Simulation summary

wurtzite AlN (P6₃mc), Pb_Al center, +1 charge state, 1 × 10²⁰ defects per cm³, excluding scattering by free carriers, isotropic average | HSE06 (partly with r2SCAN force constants) + T-matrix and Boltzmann transport (remark: the same calculation in r2SCAN missed its lab check on dopants that give free carriers; the defect's scattering is probably a little low; from a small supercell, whose images affect the defect strongly) | suppression of the phonon thermal conductivity at room temperature 66 % | defect-induced thermal resistivity at room temperature 5.7 m K/kW
MgO (Fm-3m), Sb on Mg's site, charge +1, no free-carrier scattering, 1e20 defects/cm³ | r2SCAN + T-matrix and Boltzmann transport (remark: this method missed its lab check on dopants that give free carriers; the defect's scattering is probably a little low) | suppression of the phonon thermal conductivity at room temperature 33 % | defect-induced thermal resistivity at room temperature 9.1 m K/kW
c-BN, H_N center, +2 charge state, 1 × 10²⁰ defects per cm³, excluding phonon scattering by free carriers | HSE06 (partly with r2SCAN force constants) + T-matrix and Boltzmann transport (remark: the same calculation in r2SCAN missed its lab check on dopants that give free carriers; the defect's scattering is probably a little low; from a small supercell, whose images affect the defect strongly; rough, as a distortion around the defect is nearly unstable) | suppression of the phonon thermal conductivity at room temperature 58 % | defect-induced thermal resistivity at room temperature 1.6 m K/kW
zinc-blende SiC, Nb_C center, 1E20 defects/cm3 of charge +3, Nb shifted off its lattice site (interstitial-like, adjacent vacancy), phonon scattering by carriers not included | HSE06 (partly with r2SCAN force constants) + T-matrix and Boltzmann transport (remark: the same calculation in r2SCAN missed its lab check on dopants that give free carriers; the defect's scattering is probably a little low; may not be converged in the phonon mesh) | suppression of the phonon thermal conductivity at room temperature 71 % | defect-induced thermal resistivity at room temperature 4.5 m K/kW
cubic C (Fd3̄m), I_C center, +1 charge state, 1 × 10²⁰ defects per cm³, excluding phonon scattering by free carriers | r2SCAN + T-matrix and Boltzmann transport (remark: this method missed its lab check on dopants that give free carriers) | suppression of the phonon thermal conductivity at room temperature 85 % | defect-induced thermal resistivity at room temperature 2.5 m K/kW
cubic InP (F4̄3m), Sb_In center, +2 charge state, 1 × 10²⁰ defects per cm³, excluding phonon scattering by free carriers | HSE06 (partly with r2SCAN force constants) + T-matrix and Boltzmann transport (remark: the same calculation in r2SCAN missed its lab check on dopants that give free carriers; the defect's scattering is probably a little low) | suppression of the phonon thermal conductivity at room temperature 37 % | defect-induced thermal resistivity at room temperature 8.3 m K/kW
rutile SnO2 (P42/mnm), Zr on Sn's site, neutral, 1e20 defects/cm³, averaged over directions | PBEsol (partly with r2SCAN force constants) + T-matrix and Boltzmann transport (remark: the same calculation in r2SCAN missed its lab check) | suppression of the phonon thermal conductivity at room temperature 7.4 % | defect-induced thermal resistivity at room temperature 2.1 m K/kW
bixbyite In2O3 (Ia-3), interstitial Al, charge +3, no free-carrier scattering, 1e20 defects/cm³ | r2SCAN + T-matrix and Boltzmann transport (remark: this method missed its lab check on dopants that give free carriers; the defect's scattering is probably a little low) | suppression of the phonon thermal conductivity at room temperature 34 % | defect-induced thermal resistivity at room temperature 39 m K/kW